| Formula | Symmetry | Functional | Remark | Calculated absorption onset energy minus bandgap [eV] | Direct absorption onset at α = 10 μm⁻¹ [eV] | Optical absorption coefficient for vertical transitions at a wavelength of 589 nm [per μm] | Ideal PCE at 0.5 μm absorber thickness (direct transitions only) [%] |
|---|---|---|---|---|---|---|---|
| Ba5SrTe6 | C2/m | r²SCAN+rVV10 shifted to the HSE06 gap | - | 0.42 | 2.93 | 0.00 | 6.7 |
| Ag1 F10 Hg4 | C2/m | r²SCAN shifted to the HSE06 gap | - | 0.36 | 4.06 | 0.00 | 5.3 |
| Li1 Nb7 O12 | P2₁/c | r²SCAN shifted to the HSE06 gap | - | 0.07 | 0.80 | 14 | 20.3 |
| Cl4 I2 Rb2 Ti1 | I4/mmm | r²SCAN+rVV10 shifted to the HSE06 gap | - | 0.09 | 2.70 | 0.00 | 12.2 |
| Ge1 Lu1 S3 Tl1 | P2₁/m | r²SCAN+rVV10 shifted to the HSE06 gap | - | 0.30 | 2.47 | 4.7 | 20.4 |
| Ga1 In1 S2 Se2 Zn1 | P1 | r²SCAN shifted to the HSE06 gap | - | 0.08 | 3.48 | 0.00 | 10.2 |
| Ca2 Nb1 O6 Rh1 | P2₁/c | r²SCAN shifted to the HSE06 gap | - | 0.18 | 3.65 | 0.00 | 6.0 |
| Ba1 Mn1 Nd2 S5 | I4/mcm | r²SCAN shifted to the HSE06 gap | 4f levels left out | 0.35 | 3.21 | 0.00 | 13.7 |
| Ag2 Ba1 S3 Se1 Sn1 | P1 | r²SCAN+rVV10 shifted to the HSE06 gap | - | 1.32 | 3.01 | 0.24 | 7.3 |
| Cl8 Cu3 Pd1 | C2/m | r²SCAN+rVV10 shifted to the HSE06 gap | - | 0.61 | 3.03 | 0.00 | 7.3 |
| Ca2TeS | R-3m | r²SCAN+rVV10 shifted to the HSE06 gap | - | 0.98 | 3.50 | 0.00 | 2.1 |
| β′-As2Te3 | P21/m | r²SCAN+rVV10 shifted to the HSE06 gap | - | 0.14 | 1.02 | 130 | 18.6 |
| Fe4Te3S | P4mm | r²SCAN+rVV10 shifted to the HSE06 gap | - | 0.02 | 1.88 | 26 | 27.7 |
| Cl6 Hg1 K1 Ni1 | C2 | r²SCAN+U+rVV10 shifted to the HSE06 gap | - | 0.10 | 0.75 | 9.9 | 16.3 |
| O1 P1 Y1 Zn1 | R-3m | r²SCAN shifted to the HSE06 gap | - | 0.66 | 3.39 | 0.038 | 9.5 |
| F2 Mg1 Mn1 O8 P2 V1 | P1 | r²SCAN+U shifted to the HSE06 gap | - | 0.02 | 2.18 | 0.00 | 15.2 |
| Cr8 O21 | P-1 | r²SCAN+U shifted to the HSE06 gap | - | 0.09 | 3.28 | 0.00 | 7.9 |
| Ca1 Cu1 Sc1 Se1 Te2 | Cmcm | r²SCAN shifted to the HSE06 gap | - | 0.41 | 2.31 | 6.4 | 21.3 |
| Cr1 Mg1 O6 Y2 | P-1 | r²SCAN+U shifted to the HSE06 gap | - | 0.07 | 3.53 | 0.00 | 8.5 |
| Hf1 S3 Sr1 | C2/m | r²SCAN shifted to the HSE06 gap | - | 0.53 | 3.35 | 0.29 | 13.2 |
| Ra2 Se4 Zr1 | I4/mmm | r²SCAN+rVV10 shifted to the HSE06 gap | - | 0.16 | 2.26 | 6.1 | 24.6 |
| Cd1 O6 Pb2 Pu1 | C2/m | r²SCAN shifted to the HSE06 gap | - | 0.04 | 3.26 | 0.00 | 8.0 |
| As1 Na1 S2 | P2₁/c | r²SCAN shifted to the HSE06 gap | - | 0.21 | 2.79 | 0.30 | 17.3 |
| Ag1 Br8 Cs1 Fe2 | P-3 | r²SCAN+U+rVV10 shifted to the HSE06 gap | - | 0.00 | 2.60 | 0.00 | 12.4 |
| Ba1 Cu1 La1 Se3 | Pnma | r²SCAN+rVV10 shifted to the HSE06 gap | - | 0.28 | 2.95 | 1.8 | 20.3 |
| Br2 K1 Tl1 | P4/mmm | r²SCAN shifted to the HSE06 gap+SOC | - | 0.05 | 3.58 | 0.00 | 8.4 |
| Bi2 K8 Se1 | Immm | r²SCAN shifted to the HSE06 gap+SOC | - | 0.25 | 1.74 | 23 | 6.5 |
| Cl6 Cs1 Ge1 V1 | P312 | r²SCAN+U+rVV10 shifted to the HSE06 gap | - | 0.00 | 2.01 | 21 | 17.8 |
| La6OsI10 | P-1 | r²SCAN+rVV10 shifted to the HSE06 gap | - | 0.09 | 2.01 | 10 | 20.7 |
| Sr5Ge2Te2 | Cmce | r²SCAN+rVV10 shifted to the HSE06 gap | - | 0.03 | 1.77 | 17 | 32.3 |
| Ba2LaAlTe5 | Cmc21 | r²SCAN+rVV10 shifted to the HSE06 gap | - | 0.28 | 3.14 | 1.8 | 21.4 |
| As1 Ba1 I1 Sr1 | R3m | r²SCAN+rVV10 shifted to the HSE06 gap | - | 0.07 | 2.59 | 2.3 | 20.7 |